| Formula | System | Method | Remark | Result |
|---|---|---|---|---|
| amorphous Ga-Zn oxide (Ga:Zn = 2:1) | Zn atom (bonded to 3 O; 3.98 Å from the defect) at an O vacancy holding one H (charge +1; as H on metal; the missing O was bonded to 2 Ga and 1 Zn; nearest metals Ga at 1.9 Å, Zn at 2.0 Å, Ga at 2.5 Å, Ga at 2.5 Å and Zn at 3.5 Å) | DFT (r2SCAN) | not checked against measurements; a learned potential made the glass; includes a lasting rearrangement of the glass; without the cell's charged background, about 0.2 eV higher per unit of positive charge; with the core hole its sign may differ | Zn 1s XPS binding energy shift (initial-state approximation) referenced to the mean of all Zn sites in the defect-free film 0.89 eV; Zn 1s BE shift (initial state only, same atom, defective minus pristine) 0.12 eV |
| 4H-SiC | pair made of a S-on-C substitution and a Ti-on-Si substitution, 4H polytype, charge 0, spin 1, on the quasi-cubic site of C and the quasi-cubic site of Si, about C3v symmetry, nucleus: S with 3 Si at 2.16 to 2.17 Å and 1 Ti at 2.31 Å, part of the defect, 2.31 Å from the atom with the most spin | hybrid DFT (HSE06) | - | ³³S nuclear quadrupole coupling constant 10.0 MHz; η 0.00; Voronoi spin population of the atom 0.113 electrons; Ns↑ − Ns↓ in the atom's PAW sphere -0.005 electrons; integrated p spin density inside the atomic PAW sphere -0.022 electrons; d contribution to the site's PAW-sphere spin magnetisation 0.044 electrons |
| Br-covered ZrN(100) at a coverage of 14.3 Br atoms/nm², starting from the clean surface | reaction Br(g) → Br(surface), surface unit cell of 0.84 nm² | RPBE//r2SCAN+rVV10 | not checked against measurements; a rebuilt layer, which a real surface needn't reach; its electronic state is in doubt | cumulative average reaction energy up to this coverage, starting from zero -2.54 eV |
| GaN | pair made of a Si-on-Ga substitution and H at an interstitial site, overall spin moment 1 μB when the defect charge is +1, 0 μB when it is 0 | r2SCAN + one-dimensional multiphonon theory with HSE06 coupling | one charge is never the lowest (negative U); the pair isn't bound at some charges; such values missed their lab check badly, and real capture can be far faster | electron-capture cross section of the +1 charge state at 300 K, direct multiphonon process 1.8e-13 cm²; σp(T = 300 K) for direct multiphonon capture of a hole at a defect of charge 0 4.4e-15 cm² |